DFT results

We ran r²SCAN on a (201) slab of CaAg3Ga2 (Cmmm, No. 65) and found that its surface energy per unit area is 0.87 J/m^2.
When Fe8Zn (I4/mmm, No. 139) is calculated with r²SCAN, the bulk modulus B0 is 163 GPa.